First-principles data

orthorhombic CoNiSiP in Pmc2_1 by r²SCAN => formation energy -0.5 eV/atom
tetragonal SrSnBi2 in P4/mmm by r²SCAN => formation energy -0.4 eV/atom
TlMoO4 in P-3m1 by GGA-PBEsol => formation energy -1.6 eV/atom
trigonal GaAsHI in P3m1 by r²SCAN+rVV10 => formation energy -0.3 eV/atom
triclinic AcBi2 in P-1 by r²SCAN+rVV10 => formation energy -0.9 eV/atom
trigonal LuCu2ScO4 in P-3m1 by r²SCAN+U => formation energy -2.6 eV/atom
triclinic BiAl4Sn3P4S20Br in P1 by r²SCAN+rVV10 => formation energy -0.6 eV/atom
trigonal Ni11O12 in P-3m1 by r²SCAN+U => formation energy -1.1 eV/atom
orthorhombic TiTeO4 in Pna2_1 by r²SCAN => formation energy -2.1 eV/atom
trigonal SrFe4O7 in P312 by r²SCAN => formation energy -2.0 eV/atom
rhombohedral MgSc(CN2)N in R3m by r²SCAN => formation energy -1.2 eV/atom
Ba4SrTiNb2O12 in R-3m by r²SCAN => formation energy -3.2 eV/atom
cubic LuPtN in F-43m by r²SCAN+rVV10 => formation energy -0.6 eV/atom
orthorhombic TiV2B2N in Pmmn by r²SCAN => formation energy -1.2 eV/atom
TaNbO3F3 in R3m by r²SCAN => formation energy -3.2 eV/atom
tetragonal NdAg3As in P4/nmm, treated as non-magnetic by r²SCAN => formation energy -0.5 eV/atom
anti-litharge CuI by optB86b-vdW => formation energy -0.1 eV/atom [lab value: CuI (F-43m): formation enthalpy -69.04 kJ/mol (298 K)]
trigonal YTe2 in P-3m1 by r²SCAN+D4 => formation energy -1.2 eV/atom
ZnGa3Al2As6 in P-4m2 by r²SCAN => formation energy -0.4 eV/atom
monoclinic ordered CdAs0.5P0.5 in P2_1/c by HSEsol => formation energy -0.1 eV/atom
orthorhombic Lu2HfO5 in Cmc2_1 by PBE0 => formation energy -3.7 eV/atom
orthorhombic La3IrO7 in Cmcm by r²SCAN => formation energy -2.9 eV/atom
trigonal Mg5Zn2Se7 in P3m1 by r²SCAN+rVV10 => formation energy -1.2 eV/atom
tetragonal Cu2HgTiSe4 in I-42m by r²SCAN => formation energy -0.6 eV/atom